ordered SnPtS3.5Te0.5 in Cm
functional: MACE-MPA-0+D3(BJ) (machine-learned potential)
cell volume per atom: 22 Å^3/atom

yttrium molybdenum niobium silicide Y2MoNbSi2 in P-4m2
functional: r2SCAN
remark: doubtful: the cells may be in different spin or electronic states, so their differences needn't come from the stated change
direction-averaged Drude plasma frequency: 3.619 eV
ab-plane unscreened plasma frequency: 4.057 eV
Drude plasma energy ħω_p along the c axis: 2.525 eV
direction-averaged ρλ: 20.06 10⁻¹⁶ Ω m²
basal-plane ρλ: 16.52 10⁻¹⁶ Ω m²
(ρλ)_c: 35.10 10⁻¹⁶ Ω m²

Y6TeO12 in R-3
functional: SevenNet-l3i5 (machine-learned potential)
remark: without LO-TO splitting
maximum zone-center phonon frequency (no LO-TO splitting): 652 1/cm

LiScSTe in Cc
functional: r2SCAN
enthalpy of formation: -1.5 eV/atom

potassium gold germanide KAuGe2 in P4/mmm
functional: PBEsol
cell volume per atom: 43 Å^3/atom

Rb3TeO3F3 in R3, fixed Cs3TeO3F3 cell
functional: HSE12s+SOC
calculated lowest direct band-gap energy E_dir: 4.660 eV

TaSn3S5Se3 in Pm
functional: BEEF-vdW
remark: doubtful: it relaxed to a cell whose proportions differ from the given one's by over 8%
calculated Eg: 0.0 eV

cesium rubidium indium chloride CsRb2InCl4 in P2/m
functional: PBEsol
incompressibility: 18 GPa

cesium molybdenum fluoride Cs2MoF5 in P4/mmm, +1.5% (001) biaxial strain, out-of-plane dimension fixed
functional: r2SCAN+SOC
remark: not the ground state
largest local spin magnetic moment μ_spin: 2.559 Bohr magnetons
largest absolute orbital contribution to an atom's magnetic moment: 0.059 Bohr magnetons

ordered PtGe0.5Si0.5 in Cm
functional: WC
cell volume per atom: 17 Å^3/atom

Rb4HFBr2 in P2/m
functional: PBEsol
average electronic part of the relative permittivity: 2.626
polarization-averaged long-wavelength refractive index: 1.620

tetragonal PbTiO3 in P4mm, under uniaxial strain of -1.2% in the [100] direction
functional: HSE06
calculated lowest direct band-gap energy E_dir: 3.914 eV

MoSTe in Cm, under uniaxial strain of +1.5% in the [010] direction
functional: HSE06+D3(BJ)
calculated Eg: 1.0 eV

Li2RbPS4 in I-42m
functional: PET-OMat-S (machine-learned potential)
remark: without LO-TO splitting
maximum zone-center phonon frequency (no LO-TO splitting): 518 1/cm

NbAuIn2 intermetallic in P4/mmm
functional: OFR2
enthalpy of formation: -0.1 eV/atom

Au2CaSiSe2Te2 in C2
functional: TASK
hole eff. mass (directional harmonic avg.): 0.312 m_0

InGa5Se5S in Cm
functional: rVV10
average electron effective mass: 0.07 m_0

Ti3Mo5 in C2
functional: r2SCAN+SOC
density of states within about 0.2 eV of the Fermi energy: 0.890 states/eV per atom

ordered Cd0.75Zn0.25S0.75Te0.25 in Pm, ε_biax = -1% in the (010) plane
functional: PBEsol
total energy per atom referenced to zero strain: 1.333 meV/atom
mean biaxial stress (tension positive): -0.834 GPa

Sc2HfCu in P4/mmm, -0.5% uniaxial strain along [001]
functional: MACE-MPA-0 (machine-learned potential)
frequency of the lowest Γ-point optical mode (negative values denote imaginary frequencies): 97.37 1/cm

vanadium molybdenum nitride VMo2N3 in R32
functional: LAK
enthalpy of formation: -0.7 eV/atom

PdAu2Sn4 intermetallic in R-3m, under uniaxial strain of +1% in the [0001] direction
functional: r2SCAN
average lateral strain: -0.351 %

GaB4N4Sb in Imm2
functional: PET-MAD-S 1.6 (machine-learned potential)
remark: doubtful: it relaxed to a cell whose proportions differ from the given one's by over 8%
frequency of the lowest Γ-point optical mode (negative values denote imaginary frequencies): 18.71 1/cm

ordered Mg0.25Cd0.75S0.5Te0.5 in P3m1
functional: LDA
enthalpy of formation: -0.6 eV/atom